- 4-layer GaSe slab in the AbbA/CaaC/AbbA/BaaB stacking order, stacking notation starts at the bottom, capitals mark anions: optB86b-vdW (remark: not checked against measurements; sensitive to the choice of valence shells) layer-layer binding energy per vdW interface 18.68 meV Å⁻²
- AlS monolayer with the GaSe structure on polar monolayer Ga2S3 with the α-In2Se3 structure, 1×1 AlS cells on 1×1 polar-layer cells, polar layer strained, dipole toward the GaSe-type overlayer on its fourfold side: r2SCAN+rVV10 (remark: not checked against measurements) interlayer binding energy E_b 15.44 meV Å⁻², interlayer separation measured between the facing planes of atoms 3.230 Å, out-of-plane electrostatic potential difference Δφ, vacuum above minus below 1.630 V, electron transfer from the polar layer to GaSe-type AlS -0.34 ×10¹² cm⁻²
- stack of two identically oriented BN monolayers gliding from the Ab Bc to the Ab Ca arrangement, +4% equibiaxial strain, bottom-up stacking notation, uppercase anions: rev-vdW-DF2 (remark: not checked against measurements; this method probably binds layers somewhat too strongly) interlayer binding energy E_b 19.25 meV Å⁻², energy barrier for interlayer sliding 4.99 meV per unit cell, areal sliding energy barrier 0.846 meV Å⁻²
- 3-layer stack of α-In2Se3 (fourfold side down) in AbBcA CbBaC AbBcA stacking, stacking notation starts at the bottom, capitals mark anions: rev-vdW-DF2 (remark: not checked against measurements; rough, as the gap is nearly or fully closed; sensitive to the choice of valence shells) layer-layer binding energy per vdW interface 17.67 meV Å⁻²
- a bilayer of H-MoSTe (Te-Mo-S from the bottom) on H-MoSTe (S-Mo-Te from the bottom) sliding from AbA BaB to AbA CbC stacking, sites lettered from the bottom, anions in capitals: rev-vdW-DF2 (remark: not checked against measurements; sensitive to the choice of valence shells) interlayer binding energy per unit area in the AbA BaB configuration 24.63 meV Å⁻², barrier to in-plane interlayer translation out of AbA BaB stacking 52.03 meV per unit cell, interlayer sliding barrier per unit area starting from the AbA BaB configuration 5.379 meV Å⁻², activation energy for interlayer sliding from AbA CbC stacking 0.25 meV per unit cell, maximum interlayer shear stress for sliding out of AbA BaB stacking 941 MPa
- antiparallel bilayer of H-WTe2 sliding from AbA BaB to AbA CbC stacking, stacking notation starts at the bottom, capitals mark anions: r2SCAN+rVV10 (remark: not checked against measurements) interlayer binding energy per unit area in the AbA BaB configuration 22.48 meV Å⁻², barrier to in-plane interlayer translation out of AbA BaB stacking 42.39 meV per unit cell, interlayer sliding barrier per unit area starting from the AbA BaB configuration 3.904 meV Å⁻², activation energy for interlayer sliding from AbA CbC stacking 2.03 meV per unit cell, maximum interlayer shear stress for sliding out of AbA BaB stacking 705 MPa
- 5-monolayer-thick WS2 film stacked AbA/BcB/AbA/BcB/AbA, stacking notation starts at the bottom, capitals mark anions: optB86b-vdW (remark: not checked against measurements; this method probably binds layers somewhat too strongly) layer-layer binding energy per vdW interface 25.10 meV Å⁻²
- bilayer of GaSe-type In2SeTe (Se-In-In-Te from the bottom) sliding from AbbA BccB to AbbA CaaC stacking, stacking notation starts at the bottom, capitals mark anions: DFT-LDA (remark: not checked against measurements; the LDA lacks long-range dispersion) interlayer binding energy (in AbbA BccB stacking) 11.12 meV/Å²
- WS2 monolayer supported on a polar α-In2Se3-like Ga2S3 monolayer, commensurate 2×2/√3×√3 heterobilayer, twist angle 30°, strain applied to the polar layer, whose dipole points at WS2 on its 4-fold coordinated face: optB86b-vdW (remark: not checked against measurements; this method probably binds layers somewhat too strongly) interlayer binding energy E_b 18.29 meV Å⁻²
- parallel bilayer of CdI2-type ZnBr2 sliding from AbC AbC to AbC BcA stacking, stacking notation starts at the bottom, capitals mark anions: DFT-LDA (remark: not checked against measurements; the LDA lacks long-range dispersion) interlayer binding energy in AbC AbC stacking 7.59 meV Å⁻²
- a stack of α-In2Se3-type In2S3 (fourfold side up), α-In2Se3-type In2S3 (fourfold side down) and α-In2Se3-type In2S3 (fourfold side up) (bottom to top) in AcBbA BcCaB CbAaC stacking, sites lettered from the bottom, anions in capitals: optB86b-vdW (remark: not checked against measurements; this method probably binds layers somewhat too strongly) layer-layer binding energy per vdW interface 19.42 meV Å⁻²
- antiparallel bilayer of CdI2-type ZnBr2 on PtSe2 sliding from AbC AcB to AbC BaC stacking, stacking sequence read from the bottom up, capital letters denote anions, lattice-matched by strain: DFT-LDA (remark: not checked against measurements; the LDA lacks long-range dispersion) interlayer binding energy in AbC BaC stacking 9.21 meV Å⁻²